First-principles data

TiNb4Te2S6 (space group Cmce, no. 64) | PBEsol+DMFT at 600 K with a fixed double counting | magnetic-ion contribution to the states at the poorer edge of the DMFT gap (0 if there is no gap or a wide band sets it): 0.00 %
Ba4CoFeN4 (space group P4/mmm) | r2SCAN (remark: the magnetic order is undecided) | highest magnetic moment on any atom: 2.07 μB | Js: 0.21 T | magnitude of the spin polarisation P at the Fermi energy: 100 % | energy by which FM order is favored over the best competing order: 0.0 meV per magnetic atom
Ti2RuO5 (space group Pmn2_1, no. 31) | r2SCAN+U | highest magnetic moment on any atom: 1.17 μB | Js: 0.01 T | magnitude of the spin polarisation P at the Fermi energy: 25 % | energy by which FM order is favored over the best competing order: -16 meV per magnetic atom
Fe5O8 (space group Pmna, no. 53) | r2SCAN+U | G: 56 GPa | Young's modulus: 150 GPa
Pd3Ge2O5 (space group P2/c, no. 13) | r2SCAN (remark: the magnetic order is undecided) | highest magnetic moment on any atom: 0.41 μB | Js: 0.08 T | magnitude of the spin polarisation P at the Fermi energy: 47 % | energy by which FM order is favored over the best competing order: 0.0 meV per magnetic atom
ThHf2Fe9 (space group R3m, no. 160), (01-18) slab | r2SCAN | surface energy γ: 2.1 J/m2
Co2HfSnO6 (space group R3) | r2SCAN+U+rVV10 | crystal density: 7.50 g/cm³ | energy relative to competing phases: 31 meV/atom
TiTe3 (space group P21/m), (10-2) surface | r2SCAN+rVV10 | surface energy γ: 0.3 J/m2
LiTi3CN3 (space group Pm-3m, no. 221) | r2SCAN | G: 199 GPa | Young's modulus: 475 GPa
NiGaTe2 (space group P3m1, no. 156) | PET-MAD, harmonic, on a structure that the potential relaxed and DFT didn't | ω_upper/ω_lower of the lowest phonon gap (MLIP, 1 if none): 1.27 | vibrational zero-point energy calculated with a machine learning force field: 24.7 meV/atom
ScRhCu2 (space group P3) | r2SCAN | volume: 14 Å^3/atom
CaScO2 (space group R-3m, no. 166) | r2SCAN | B0: 153 GPa